Task: estimate the TASK result for BaYTi2O6 (P4/mmm).
Answer: density of states within about 0.2 eV of the Fermi energy 0.265 states/eV per atom

Q: What does WC give for Ta5Ni (P4/mmm)?
A: The density of states within about 0.2 eV of the Fermi energy is 1.185 states/eV per atom.

Task: estimate the DFT-LDA result for intermetallic PtPdCuGa (P4mm).
Answer: density of states within about 0.2 eV of the Fermi energy 0.279 states/eV per atom and mean Fermi speed 8.421 10⁵ m/s

Q: What does DFT (r2SCAN) give for Ge2Pb3Sn (I-4m2) (-0.75% biaxial strain parallel to (001))?
A: The density of states within about 0.2 eV of the Fermi energy is 0.227 states/eV per atom, the strain-induced change in total energy is 0.795 meV atom⁻¹ and the mean in-plane stress (negative in compression) is -0.374 GPa.

Q: What does DFT (r2SCAN) give for ordered MnP0.25As0.75 (Pm) (uniaxially strained by +3.6% along [001], zero transverse strain)?
A: The density of states within about 0.2 eV of the Fermi energy is 0.620 states/eV per atom, the DOS spin polarization near E_F is -20.15 % and the highest spin moment of any atom is 2.624 Bohr magnetons.

Q: What does DFT-LDA give for intermetallic V4CrMn (P4/mmm) (-1.2% biaxial strain parallel to (100))?
A: The density of states within about 0.2 eV of the Fermi energy is 0.786 states/eV per atom, the strain-induced change in total energy is 4.171 meV atom⁻¹ and the mean in-plane stress (negative in compression) is -5.418 GPa.

Task: estimate the DFT (r2SCAN) result for intermetallic YPd2Mg3 (P6/mmm).
Answer: density of states within about 0.2 eV of the Fermi energy 0.544 states/eV per atom

Task: estimate the HISS result for Ta2W3Co4 (P-3m1).
Answer: density of states within about 0.2 eV of the Fermi energy 0.319 states/eV per atom, DOS spin polarization near E_F 26.00 % and highest spin moment of any atom 1.981 Bohr magnetons

Q: What does hybrid DFT (HSE06) give for GeNb3Ni2Si3 (Cm)?
A: The density of states within about 0.2 eV of the Fermi energy is 0.384 states/eV per atom.

Q: What does DFT (r2SCAN) give for intermetallic V6Cu3Ag (Amm2)?
A: The density of states within about 0.2 eV of the Fermi energy is 0.753 states/eV per atom.

Q: What does DFT-LDA give for intermetallic FeIr2Co (Pmmn)?
A: The density of states within about 0.2 eV of the Fermi energy is 1.347 states/eV per atom, the DOS spin polarization near E_F is 25.38 % and the highest spin moment of any atom is 1.739 Bohr magnetons.

Q: What does hybrid DFT (HSE06) give for intermetallic BaMg2Au3 (P4/mmm) (remark: doubtful)?
A: The density of states within about 0.2 eV of the Fermi energy is 0.399 states/eV per atom.

Task: estimate the DFT (PBEsol) result for CrIr3Ru2 (Amm2).
Answer: density of states within about 0.2 eV of the Fermi energy 0.755 states/eV per atom

Task: estimate the HSEsol result for intermetallic TaZn7 (Fm-3m) (uniaxially strained by +1.5% along [111]).
Answer: density of states within about 0.2 eV of the Fermi energy 0.180 states/eV per atom

Q: What does r2SCAN+D3(BJ) give for BaRuAs (P4/nmm)?
A: The density of states within about 0.2 eV of the Fermi energy is 0.644 states/eV per atom, the modulus of rigidity (Hill average) is 19.42 GPa, the E_VRH is 49.02 GPa, the elastic stiffness constant C11 is 109.0 GPa, the elastic stiffness constant C12 is 25.53 GPa and the elastic stiffness constant C13 is 14.71 GPa.

Task: estimate the DFT (PBEsol) result for MgPt4PdSb (P4/mmm) (+1.5% biaxial strain in the (001) plane).
Answer: density of states within about 0.2 eV of the Fermi energy 0.395 states/eV per atom, strain-induced change in total energy 4.195 meV atom⁻¹ and mean in-plane stress (negative in compression) 3.063 GPa